Calculated properties

fcc cobalt, (111)-oriented surface, 10.2-Å-thick slab by DFT (PBE) -> γ_surf 2.12 J/m² [expt.: Co (Fm-3m): mean surface energy = 1.95 J/m² (solid at melting point)]
TiGeSi (F222), (110)-oriented surface, 4.2-Å-thick slab by PET-MAD-S 1.6 (machine-learned potential) -> γ_surf 1.80 J/m²
ordered PbS0.75Se0.25 (R-3m), (10-10)-oriented surface, 6.2-Å-thick slab by DFT (PBE) -> γ_surf 0.37 J/m²
Na2ThF6 (P-62m), (10-10)-oriented surface, 15.6-Å-thick slab by r2SCAN meta-GGA -> γ_surf 0.33 J/m²
beta-diantimony tetroxide (C2/c), (001)-oriented surface, 14.3-Å-thick slab by r2SCAN meta-GGA -> γ_surf 1.80 J/m²
In3Ga2P2As3 (R3m), (11-20)-oriented surface, 4.2-Å-thick slab by MACE-MPA-0+D3(BJ) (machine-learned potential) -> γ_surf 0.63 J/m²
Ta (Im-3m), (001) surface, 6.6 Å film by EAM (force field) -> γ_surf 2.03 J/m² [expt.: Ta (bcc, Im-3m): mean surface energy = 2.9 J/m² (value for 0 K)]
In2AlP2As (Cm), (010)-oriented surface, 8.2-Å-thick slab by SCAN (remark: doubtful: it includes the strain energy of another functional's geometry) -> γ_surf 0.73 J/m²